Compound; Symmetry; System; Functional; Remark; Result
rock-salt lanthanum monoarsenide; -; -; r²SCAN; doubtful; DOS near E_F (about ±0.4 eV) 0.075 states/eV per atom
AlZr3Hf2; R32, No. 155; tantalum-on-hafnium substitution (Ta_{Hf}), 1 out of 8; PBEsol; -; DOS near E_F (about ±0.4 eV) 0.904 states/eV per atom
MoW2NbS8; P-6m2, No. 187; -; GFN1-xTB (tight binding); doubtful: it relaxed to a cell whose proportions differ from the given one's by over 8%; DOS near E_F (about ±0.4 eV) 0.240 states/eV per atom
Ge3Sn; P3m1, No. 156; neutral interstitial tin (Sn_{i}), periodic cell with 32 atoms; r²SCAN; -; DOS near E_F (about ±0.4 eV) 0.176 states/eV per atom
NbTiCN; R3m, No. 160; hafnium-on-titanium substitution (Hf_{Ti}), 1 out of 7; PBE; -; DOS near E_F (about ±0.4 eV) 0.335 states/eV per atom
In4P3N; P-43m; neutral N vacancy, 32-atom cell; PBE; -; DOS near E_F (about ±0.4 eV) 0.124 states/eV per atom
BaFe2Al9; P6/mmm; -; PBEsol; doubtful; DOS near E_F (about ±0.4 eV) 0.520 states/eV per atom
MoW2Si6; C2/m, No. 12; neutral missing silicon atom (V_{Si}) (next to 5 Si and 5 W), periodic cell with 27 atoms; vdW-DF-cx; -; DOS near E_F (about ±0.4 eV) 0.354 states/eV per atom
tetragonal tungsten silicide; I4/mmm, No. 139; rhenium-on-tungsten substitution (Re_{W}), 1 out of 9; r²SCAN; -; DOS near E_F (about ±0.4 eV) 0.124 states/eV per atom
AlBAsSb; R3m, No. 160; neutral aluminum on the boron site (Al_{B}), periodic cell with 28 atoms; r²SCAN; -; DOS near E_F (about ±0.4 eV) 0.124 states/eV per atom
Si3GeSn2; P3m1, No. 156; neutral tin on the germanium site (Sn_{Ge}), periodic cell with 24 atoms; LDA; -; DOS near E_F (about ±0.4 eV) 0.098 states/eV per atom
Na2SeO; P4/mmm, No. 123; neutral missing selenium atom (V_{Se}), periodic cell with 32 atoms; LDA (VWN); doubtful: the average over energy may be far from the value at the Fermi level itself, and can even change the other way; DOS near E_F (about ±0.4 eV) 0.501 states/eV per atom
WThB4; Cmmm, No. 65; manganese-on-tungsten substitution (Mn_{W}), 1 out of 4; r2SCAN+rVV10; -; "DOS near E_F (about ±0.4 eV) 0.262 states/eV per atom; spin polarization near the Fermi level 24.16 %; cell spin magnetic moment 3.146 μB; maximum local spin moment 3.140 μB"
AlTaTi2C2; P63mc, No. 186; -; PBE; -; DOS near E_F (about ±0.4 eV) 0.323 states/eV per atom
ZrTaHfN3; P3m1, No. 156; oxygen-on-nitrogen substitution (O_{N}) (next to 3 Hf and 3 Zr), 8.33% O-doped; PBEsol; -; DOS near E_F (about ±0.4 eV) 0.327 states/eV per atom
Hf2ZrTi2N5; Imm2; -; PBEsol; -; DOS near E_F (about ±0.4 eV) 0.364 states/eV per atom
Mn2CsP2; I4/mmm, No. 139; barium-on-cesium substitution (Ba_{Cs}), 1 out of 5; r²SCAN; -; "DOS near E_F (about ±0.4 eV) 0.547 states/eV per atom; spin polarization near the Fermi level -39.60 %; cell spin magnetic moment 19.97 μB; maximum local spin moment 2.141 μB"
Al4CuCo; P4/mmm, No. 123; neutral cobalt on the aluminum site (Co_{Al}), periodic cell with 24 atoms; PBE; -; DOS near E_F (about ±0.4 eV) 0.522 states/eV per atom
NiPt3Si4; Cmc21, No. 36; -; PBE; -; DOS near E_F (about ±0.4 eV) 0.259 states/eV per atom
MgCaGe2Si2; R3m, No. 160; neutral germanium on the silicon site (Ge_{Si}) (site 1 of 2), periodic cell with 24 atoms; PBEsol; -; DOS near E_F (about ±0.4 eV) 0.221 states/eV per atom
elemental tantalum; Im-3m, No. 229; -; r²SCAN; -; DOS near E_F (about ±0.4 eV) 1.218 states/eV per atom
HfTaSi4; C2/m; -; revPBE; -; DOS near E_F (about ±0.4 eV) 0.392 states/eV per atom
Ga6NbTa; P4/mmm, No. 123; -; PBEsol; -; DOS near E_F (about ±0.4 eV) 0.221 states/eV per atom
WSiC2; P63mc, No. 186; -; revPBE; -; DOS near E_F (about ±0.4 eV) 0.401 states/eV per atom